Computed values

θ-Al2O3 [#12], ε_biax = +1.6% in the (001) plane
functional: CHGNet 0.3.0 (machine-learned potential)
ΔE vs. the undeformed cell: 4.366 meV atom⁻¹
average in-plane stress (σxx + σyy)/2 (tensile > 0): 4.628 GPa

Pb4C3Ge [#38]
functional: PET-MAD-S 1.6 (machine-learned potential)
bulk elastic modulus: 63 GPa

lead sulfide (PbS) [#225], same cell size and shape as BaS
functional: GLLB-SC
electron effective mass: 0.25 m₀
experimental value: unstrained PbS (halite, Fm-3m): electron mass 0.16 m_e

HfZr intermetallic [#187]
functional: GGA-PBE
bulk elastic modulus: 101 GPa

hafnium vanadium titanium oxide (HfVTi2O8) [#65], -1.6% [100] uniaxial strain
functional: GGA-PBEsol
net magnetization: 0.08 Bohr magnetons per atom

hafnium zirconium nitride (Hf5Zr3N8) [#8], -1% [010] uniaxial strain
functional: PET-OMAD-S (machine-learned potential)
volume: 11.5 Å^3/atom

W3MoO12 [I4mm], at 2 GPa
functional: GLLB-SC
calculated direct band gap: 1.831 eV

Mg2ZnO3 [Immm], +4.5% biaxial strain in the (001) plane
functional: GGA-PBEsol
maximum distance from Zn to its first-shell neighbors: 2.210 Å
εzz (z normal to the (001) plane): -2.193 %

ZrMnSn2 intermetallic [#25], ferromagnetic (010) planes stacked antiferromagnetically
functional: GGA-PBE
net magnetization: 0.00 Bohr magnetons per atom

GeSiN2O [#8]
functional: PBE+D3
electron effective mass: 0.46 m₀

2H-GaAs, biaxially strained by +2.4% in the (0001) plane, cell otherwise fixed
functional: LDA
remark: doubtful: the gap is so narrow that the bands may be crossed or inverted
calculated band-gap energy: 0.14 eV
experimental value: GaAs (phase not stated): band gap 1.42 eV (approximate, undoped)

hafnium zirconium oxide (HfZrO4) [#7]
functional: GGA-PBEsol
electron effective mass: 1.87 m₀